DFT results

stannite CdCu$_{2}$SiTe$_{4}$ (space group I$\bar{4}$2m, No. 121), As on the Cd site, 1-in-4 replacement | r2SCAN0 (remark: doubtful) | total spin magnetic moment of the cell: 0.500 Bohr magnetons | maximum spin magnetic moment on a single atom: 0.145 Bohr magnetons
KP$_{2}$BiSe$_{6}$ (space group P2$_{1}$, No. 4), neutral Se-on-Bi antisite defect, 40-atom supercell | DFT (LDA) | total spin magnetic moment of the cell: 1 Bohr magnetons | maximum spin magnetic moment on a single atom: 0.361 Bohr magnetons
orthorhombic CuSrO$_{2}$, Gd on the Sr site, 1-in-8 replacement | HSEsol | total spin magnetic moment of the cell: 10 Bohr magnetons | maximum spin magnetic moment on a single atom: 6.926 Bohr magnetons
WCoMg2O6 (space group R3), neutral Li_i center, 40-atom cell | OFR2 | total spin magnetic moment of the cell: 11 Bohr magnetons | maximum spin magnetic moment on a single atom: 2.524 Bohr magnetons
MgZnO2 (space group P63mc), neutral Mg vacancy, 32-atom cell | SCAN | total spin magnetic moment of the cell: 2 Bohr magnetons | maximum spin magnetic moment on a single atom: 0.473 Bohr magnetons
Ga$_{7}$InSe$_{6}$S$_{2}$ (space group P3m1, No. 156), Pb on the In site, 1-in-4 replacement | r2SCAN+rVV10 (remark: doubtful: the moment doesn't fit the electron count, so bands are partly filled on this k-mesh) | total spin magnetic moment of the cell: 0.778 Bohr magnetons | maximum spin magnetic moment on a single atom: 0.159 Bohr magnetons
Ge2OF4 (space group Cc), neutral H interstitial, 28-atom cell | MS-PBEl | total spin magnetic moment of the cell: 1 Bohr magnetons | maximum spin magnetic moment on a single atom: 0.385 Bohr magnetons
VRh$_{2}$Ga intermetallic (space group I4/mmm, No. 139), Ag on the Rh site, 1-in-16 replacement | DFT-PBEsol (remark: doubtful) | total spin magnetic moment of the cell: 3.145 Bohr magnetons
Cs3RbK2Sb2 (space group P3m1), Ba dopant on a K site (Ba_K) (site 1 of 2), 1 in 8 | DFT-r2SCAN (remark: doubtful: the moment doesn't fit the electron count, so bands are partly filled on this k-mesh) | total spin magnetic moment of the cell: 0.750 Bohr magnetons | maximum spin magnetic moment on a single atom: 0.130 Bohr magnetons
Cs$_{2}$NpBr$_{6}$ (cesium neptunium bromide) (space group Fm$\bar{3}$m, No. 225), S on the Br site, 1-in-24 replacement | DFT-HSE06 (remark: not the ground state) | total spin magnetic moment of the cell: 11 Bohr magnetons | maximum spin magnetic moment on a single atom: 3.198 Bohr magnetons
gamma-gallium selenide (space group R3m, No. 160), Ta on the Se site (site 1 of 2), doped with 7.14% tantalum | rev-vdW-DF2 | total spin magnetic moment of the cell: 0.998 Bohr magnetons | maximum spin magnetic moment on a single atom: 0.635 Bohr magnetons
YCuS$_{2}$ (yttrium copper sulfide) (space group P2$_{1}$2$_{1}$2$_{1}$, No. 19), N on the S site (site 1 of 2), 1-in-16 replacement | DFT-r2SCAN (remark: doubtful: the moment doesn't fit the electron count, so bands are partly filled on this k-mesh) | total spin magnetic moment of the cell: 0.720 Bohr magnetons | maximum spin magnetic moment on a single atom: 0.127 Bohr magnetons
cotunnite hafnium oxide (space group Pnma, No. 62), Gd on the Hf site, doped with 6.25% gadolinium | TM (remark: doubtful) | total spin magnetic moment of the cell: 6.12 Bohr magnetons | maximum spin magnetic moment on a single atom: 6.711 Bohr magnetons
indium vanadate (InVO$_{4}$) (space group Cmcm, No. 63), Al on the vanadium site, 1-in-6 replacement | SOGGA | total spin magnetic moment of the cell: 2.001 Bohr magnetons | maximum spin magnetic moment on a single atom: 0.620 Bohr magnetons
KLaO$_{2}$ (potassium lanthanum oxide) (space group P6$_{3}$/mmc, No. 194), neutral K vacancy defect, 32-atom supercell | DFT-r2SCAN | total spin magnetic moment of the cell: 1 Bohr magnetons | maximum spin magnetic moment on a single atom: 0.085 Bohr magnetons
Cu$_{2}$InO$_{4}$ (copper indium oxide) (space group I4$_{1}$/a, No. 88), neutral Cu vacancy defect, 28-atom supercell | DFT-HSE06 | total spin magnetic moment of the cell: 1 Bohr magnetons | maximum spin magnetic moment on a single atom: 0.678 Bohr magnetons
ilmenite-type nickel titanate, Mo on the Ti site, doped with 12.5% molybdenum | DFT-r2SCAN (remark: not the ground state; doubtful) | total spin magnetic moment of the cell: 14 Bohr magnetons | maximum spin magnetic moment on a single atom: 1.656 Bohr magnetons
scheelite-type hafnium germanate, Y on the Hf site, 1-in-4 replacement | DFT-r2SCAN | total spin magnetic moment of the cell: 1 Bohr magnetons | maximum spin magnetic moment on a single atom: 0.121 Bohr magnetons
MoWSe$_{2}$Te$_{2}$ (space group P$\bar{3}$m1, No. 164), Nb on the W site, 1-in-6 replacement | DFT (LDA) (remark: doubtful) | total spin magnetic moment of the cell: 0.001 Bohr magnetons | maximum spin magnetic moment on a single atom: 0.000 Bohr magnetons
LuLiC$_{2}$O$_{6}$ (space group R$\bar{3}$, No. 148), Hg on the Li site, 1-in-4 replacement | DFT (LDA) | total spin magnetic moment of the cell: 0.999 Bohr magnetons | maximum spin magnetic moment on a single atom: 0.414 Bohr magnetons
beta-cristobalite silica (space group I$\bar{4}$2d, No. 122), Ir on the Si site, doped with 12.5% iridium | Hartree-Fock | total spin magnetic moment of the cell: 1 Bohr magnetons | maximum spin magnetic moment on a single atom: 0.602 Bohr magnetons
RbScGeBr6 (space group P312), Ti substituting for Sc, 1 in 6 | r2SCAN+D3(BJ) | total spin magnetic moment of the cell: 1 Bohr magnetons | maximum spin magnetic moment on a single atom: 0.923 Bohr magnetons
C40 chromium disilicide, Be on the Si site, 1-in-18 replacement | r2SCAN+rVV10 | total spin magnetic moment of the cell: 1.964 Bohr magnetons | maximum spin magnetic moment on a single atom: 0.496 Bohr magnetons
alpha-RbN3 (space group I4/mcm), Ra substituting for Rb, 1 in 8 | DFT-HSE06 (remark: doubtful) | total spin magnetic moment of the cell: 0.250 Bohr magnetons | maximum spin magnetic moment on a single atom: 0.023 Bohr magnetons
WNiLaNaO$_{6}$ (space group P2$_{1}$/m, No. 11), neutral O vacancy defect (site 2 of 4), 40-atom supercell | BEEF-vdW | total spin magnetic moment of the cell: 5.999 Bohr magnetons | maximum spin magnetic moment on a single atom: 1.482 Bohr magnetons
BaOsF6 (space group R-3m), La substituting for Ba, 1 in 4 | r2SCAN+D3(BJ)-ATM | total spin magnetic moment of the cell: 7 Bohr magnetons | maximum spin magnetic moment on a single atom: 1.107 Bohr magnetons
PbN3Cl (space group P21/m), S substituting for Cl, 1 in 6 | DFT (LDA) (remark: doubtful: the moment doesn't fit the electron count, so bands are partly filled on this k-mesh) | total spin magnetic moment of the cell: 0.504 Bohr magnetons | maximum spin magnetic moment on a single atom: 0.198 Bohr magnetons
HgCuAgGeS$_{4}$ (space group I$\bar{4}$, No. 82), Pt on the Cu site, 1-in-4 replacement | DFT-HSE06 (remark: doubtful) | total spin magnetic moment of the cell: 1 Bohr magnetons | maximum spin magnetic moment on a single atom: 0.444 Bohr magnetons
barium aluminum niobate (Ba$_{2}$AlNbO$_{6}$) (space group P4/mmm, No. 123), neutral Ba vacancy defect, 30-atom supercell | TASK | total spin magnetic moment of the cell: 1.999 Bohr magnetons | maximum spin magnetic moment on a single atom: 0.345 Bohr magnetons
Ag3PSe4 (space group Pmn21), Fe substituting for P, 1 in 4 | DFT-r2SCAN | total spin magnetic moment of the cell: 3.018 Bohr magnetons | maximum spin magnetic moment on a single atom: 3.112 Bohr magnetons
NiNaAsO$_{4}$ (space group R$\bar{3}$, No. 148), N on the O site (3-fold site), 1-in-24 replacement | DFT-r2SCAN | total spin magnetic moment of the cell: 11 Bohr magnetons | maximum spin magnetic moment on a single atom: 1.687 Bohr magnetons
scheelite-type lutetium orthovanadate, Dy on the Lu site, doped with 25% dysprosium | HSE12s | total spin magnetic moment of the cell: 5 Bohr magnetons | maximum spin magnetic moment on a single atom: 4.925 Bohr magnetons